First-principles data

a-HfO2 (6.7 OH/nm²), C atom (in a molecule with no bond to the surface; bonded to 3 H and S) of intact adsorbed MeSO3H, coverage 0.84 per nm² by r²SCAN ΔSCF on r²SCAN+rVV10 geometries (remark: not checked against measurements; one small patch, and a learned potential made the glass; at best metastable, as a reacted form is lower) -> C 1s core-electron binding energy shift (ΔCEBE) from C attached to 3 H and one S in gaseous MsOH -1.82 eV, initial-state part of the C 1s shift (relative to C bonded to 3 H and S in gaseous MeSO3H) -0.60 eV, final-state (screening) part of the C 1s shift (relative to C bonded to 3 H and S in gaseous MeSO3H) -1.22 eV
layered hexagonal (held flat) AlN with Mg on 16.7% of the cation sites and Hf on 16.7% of the cation sites, clamped to the wurtzite phase's (0001) plane at -2% biaxial strain, one quasi-random Al32Mg8Hf8N48 cell by LDA (remark: not checked against measurements) -> relative energy (wurtzite film = 0) 370.0 meV per formula unit
interstitial hydrogen near the interface between amorphous Al2O3 and bixbyite In2O3(001), 4.9 Å into the amorphous Al2O3 from interface 2, bonded to 1 O at charge +1, bonded to 2 Al at charge -1 by HSE06 (remark: one site in one model; its depth differs with its charge; this method missed its lab check) -> defect effective U parameter centered on charge state 0 -3.15 eV
(101) surface of α-cristobalite SiO2 with a single-silanol density of 4.9 nm⁻², O atom (in C6H13O3V; bonded to C and V) of the adsorbed product of the step O-VO(OiPr)2* + H → O-VO(OiPr)(OCMe2)* + H2 (earlier: VO(OiPr)3 binds at O-H and loses OiPr as iPrOH), coverage 0.61 per nm² by r²SCAN ΔSCF on r²SCAN+rVV10 geometries (remark: its lab check passed, but had no case like this; the product may have lower forms; less sure, as electrons probably drifted into a level that the hole pulls down) -> O 1s core ionization energy (relative to the vacuum level of the surface with no adsorbate, calibrated using one experimental peak) 538.19 eV, O 1s CLS relative to the substrate component 0.22 eV, final-state term of ΔEB(O 1s) relative to the substrate peak -0.66 eV
gaseous WCl4(OiPr)2, name: tetrachlorodiisopropoxotungsten by binary-encounter-Bethe (BEB) theory on Hartree-Fock orbitals with an ωB97M-V threshold (remark: not checked against measurements) -> Maxwell-averaged electron ionisation rate coefficient ⟨σv⟩ at Te = 2 eV 4.1e-16 m³/s, Maxwell-averaged electron ionisation rate coefficient ⟨σv⟩ at Te = 3 eV 4.3e-15 m³/s, Maxwell-averaged electron ionisation rate coefficient ⟨σv⟩ at Te = 5 eV 3.5e-14 m³/s, Maxwell-averaged electron ionisation rate coefficient ⟨σv⟩ at Te = 10 eV 2.1e-13 m³/s
SiO2 on Si(001), 1.5% biaxial tensile strain, Si atom (bonded to 1 H at 1.68 Å and 4 Si at 2.35 to 2.51 Å; bonded to the added H; 7.8 Å into the Si from the other interface) at interstitial H (charge -1; 8.8 Å into the Si from the interface) in a stack by PBEsol ΔSCF on HSE06 geometries (remark: atoms' shifts narrowly missed their lab check; one small model of the interface; the frozen core made Si's shifts 12% too large in test molecules) -> Si 2p BE shift vs. the same atom without the defect -0.41 eV, initial-state component of the Si 2p CLS vs. the same atom in the defect-free cell -0.42 eV, ΔEB^final(Si 2p), screening term only, vs. the same atom without the defect 0.01 eV
reaction CH2NCCH* → CHCN* + CH2* on Al/Cu-terminated η2-CuAl(001) (axes b < c < a) by optB88-vdW//rev-vdW-DF2 (remark: the same calculation in rev-vdW-DF2 missed its lab check) -> forward barrier Ea,fwd, referenced to the adsorbed reactant 1.23 eV, ETS relative to the gas-phase reactant -2.39 eV
initially clean Mo(110) with 4.8 F atoms added per nm², recoil ejection of MoF from the surface, kick along the outward normal to the group MoF as a whole with ligands that it shared with its neighbours, which has 10 Mo-Mo, 1 Mo-F and 2 F-Mo bonds to the surface and whose Mo lies 1.37 Å below the highest atom, 0.84 nm² cell at 0 K, one trajectory after a recoil of 9.81 eV by r²SCAN molecular dynamics -> MoF center-of-mass kinetic energy along the surface normal at 145.31 fs 1.03 eV, MoF center-of-mass kinetic energy along the surface normal at 187.81 fs 0.54 eV, MoF center-of-mass kinetic energy along the surface normal at 253.19 fs 0.26 eV
vapor-phase conversion of RhH(PF3)4 and OH into Rh(PF3)4 and H2O by an abstraction mechanism by ωB97X-D3(BJ) -> q_Rh (Hirshfeld, product 1) -0.02 e, distance between the newly bonded O and H atoms in the second product 0.96 angstrom, Mayer bond order between the newly bonded O and H atoms in the second product 1.00, Hirshfeld charge of the oxygen atom in the second product -0.33 e
zinc-blende ZnTe, F(Te) defect, charge +1, F relaxed off the site, no free-carrier scattering, 1e20 defects/cm³ by r²SCAN + T-matrix and Boltzmann transport (remark: this method missed its lab check on dopants that give free carriers; the defect's scattering is probably a little low) -> loss of lattice thermal conductivity (LTC) at 300 K 62 %, increase in thermal resistivity at 300 K 91 m K/kW
ZrSi2 (zirconium disilicide) (Cmcm, #63), substrate-free layer, 0.48 nm thick, parallel to the (110) plane, 8 atomic layers, both faces Si-terminated and cut 0.37 Å above the next Si layer, 300 K, current along [001] by RPBE on rescaled r²SCAN geometries (remark: not checked against measurements; partly reconstructed from the ideal cut) -> ballistic-limit G/W (chemical potential shift Δμ = -0.2 eV) 2.82 G₀/nm, ballistic-limit G/W (chemical potential shift Δμ = -0.1 eV) 3.17 G₀/nm, ballistic-limit G/W (chemical potential shift Δμ = +0.1 eV) 3.29 G₀/nm, ballistic-limit G/W (chemical potential shift Δμ = +0.2 eV) 3.31 G₀/nm
InAl3As4 (P-43m, #215), Hf(In) defect, an ordered alloy, with the pure elements as reservoirs by HSE06 (remark: a hybrid suits this metal reservoir poorly; not checked against measurements) -> ΔHf (EF = E_VBM + Eg/2) 0.38 eV, energetically most favorable charge state, Fermi level halfway between VBM and CBM 1 e, formation energy at the VBM for charge state +1 -0.69 eV, formation energy at the VBM for charge state 0 0.98 eV
PtSSe-on-SnS2 bilayer, with the PtSSe layer ordered S-Pt-Se upward, going from AbC AcB to AbC BaC stacking by sliding, sites lettered from the bottom, anions in capitals, strained to a common lattice by LDA (remark: not checked against measurements; the LDA lacks long-range dispersion) -> interlayer adhesion energy in AbC BaC stacking 12.79 meV/Å²
an antiparallel bilayer of WGe2N4 in AbBcBbA CbBaBbC stacking, sites lettered from the bottom, anions in capitals by HSE06 on r²SCAN+rVV10 geometries (remark: not checked against measurements) -> Γ-point valence band edge referenced to the upper vacuum level -5.510 eV, share of the VBM partial charge density in layer 1 from the bottom 50 %, share of the VBM partial charge density in layer 2 from the bottom 50 %, E_CBM(K) − E_vac (top side) -3.838 eV, CBM weight on layer 1 from the bottom 50 %, CBM weight on layer 2 from the bottom 50 %
Sn_Nb in a-NbN, mean over sites by RPBE on r²SCAN geometries (remark: not checked against measurements; a learned potential made the glass; sites were chosen for an easy hop of the host's atom) -> ΔE‡ for the hop into a neighboring Nb vacancy 0.74 eV
alpha-tin monoxide (P4/nmm, #129), N(O)-v(O), charge +1, atom: N with 4 Sn at 2.15 to 2.24 Å, part of the defect by r²SCAN ΔSCF (remark: such values missed their lab check) -> N 1s core-level binding energy shift relative to substitutional N on the O site in charge state -1 0.62 eV, N 1s BE shift due to initial-state effects, relative to the N-on-O defect at q = -1 0.74 eV, final-state contribution to the N 1s core-level shift relative to N on the O site in charge state -1 -0.12 eV
gaseous W(OH)3Cl3 by ωB97X-D3(BJ) -> dipole moment μ 0.56 D
amorphous indium gallium zinc oxide with an atomic ratio of In:Ga:Zn = 5:1:3, In atom (bonded to 6 O at 2.16 to 2.57 Å), defect-free, quenched sample 6 by r2SCAN (remark: such values missed their lab check, which had only other elements; a learned potential made the glass) -> ¹¹⁵In quadrupole coupling C_Q (eQV_zz/h) -145 MHz, EFG asymmetry parameter η 0.82
wurtzite gallium nitride (P63mc, #186), As(N)-Be(Ga), charge -1 by r2SCAN (remark: such values missed their lab check, which had only other elements) -> initial-state Ga 2p core-level binding-energy shift relative to the perfect crystal, averaged over 3 atoms 2.9 Å from the defect center -0.38 eV, initial-state shift in Ga 2p core-electron binding energy (ΔCEBE) from its perfect-crystal value, for a single atom 3.0 Å from the defect center -0.29 eV, initial-state Ga 2p core-level binding-energy shift relative to the perfect crystal, averaged over 3 atoms 3.2 Å from the defect center -0.37 eV, initial-state Ga 2p core-level binding-energy shift relative to the perfect crystal, averaged over 2 atoms 3.6 Å from the defect center -0.46 eV, initial-state Ga 2p core-level binding-energy shift relative to the perfect crystal, averaged over 2 atoms 3.8 Å from the defect center -0.48 eV
one-third dissociated H2S monolayer on zinc-blende ZnS(110) (one molecule per surface Zn, fragments SH and H), loss peak (mostly the S-H stretch of hydrogen-bonded SH2 bonded to Zn) in the infrared difference spectrum (after less before, reacting groups only, field normal to the surface, 20 cm-1 line width) of the step S-H* + HfCl4 → S-HfCl3* + HCl, 1.2 nm² cell by r²SCAN+rVV10 (remark: not checked against measurements; the product may have lower forms) -> IR intensity loss per cell (equivalent single line of the same peak height) 37 km/mol
amorphous In-Ga-O with In:Ga = 3:1, O atom (bonded to 3 In and 1 Ga; 2.67 Å from the defect) at interstitial H (charge -1; as a hydroxyl; nearest metals In at 2.6 Å, In at 2.6 Å, In at 3.0 Å, In at 3.0 Å and Ga at 3.2 Å) by LAK on r²SCAN geometries (remark: such values missed their lab check; a learned potential made the glass; it may ionize in a larger cell; metals trap two of the electrons, and in HSE06 such forms are almost never as stable as charge +1; includes a lasting rearrangement of the glass) -> NQCC C_Q for ¹⁷O 2.76 MHz
Ti(0001) with 0.8×10¹⁴ Br/cm² on its terrace, etch step *TiBr + *Br → TiBr2(g) (the Ti is an adatom, and takes Br from the terrace), 1.19 nm² cell by RPBE//r²SCAN+rVV10 (remark: not checked against measurements; a higher saddle may lie on the way; a lower path may exist; its electronic state is in doubt; other bonds change too; r2SCAN+rVV10's magnetism here may be an artefact; the open-shell product is less sure) -> maximum energy climb along the path through desorption, from any state to a later one 3.70 eV
amorphous indium gallium zinc oxide with an atomic ratio of In:Ga:Zn = 3:2:1, In atom (bonded to 6 O and 1 H; to 6 O without the defect; 2.32 Å from the defect) at interstitial H (charge -1; as H on metal; nearest metals Ga at 1.5 Å, In at 2.3 Å, Ga at 3.4 Å, Ga at 3.7 Å and Zn at 3.8 Å) by r2SCAN (remark: not checked against measurements; a learned potential made the glass; usually not the lowest form at this charge; includes a lasting rearrangement of the glass; without the cell's charged background, about 0.2 eV higher per unit of positive charge; with the core hole its sign may differ) -> initial-state In 1s core-level binding energy shift relative to the In average in the defect-free film -0.08 eV, ΔEB(In 1s, initial state) with respect to the same site in the defect-free cell 0.08 eV
amorphous Ga-Zn-O with Ga:Zn = 1:1, Ga atom (bonded to 4 O; 2.86 Å from the defect) at an O vacancy holding two H (charge 0; as two H on metals; the missing O was bonded to 2 Ga and 1 Zn; nearest metals Ga at 1.7 Å, Ga at 2.9 Å, Ga at 3.1 Å, Zn at 3.6 Å and Ga at 3.7 Å) by r2SCAN (remark: such values missed their lab check; a learned potential made the glass; includes a lasting rearrangement of the glass) -> ⁷¹Ga C_Q 19.3 MHz, EFG asymmetry parameter η 0.24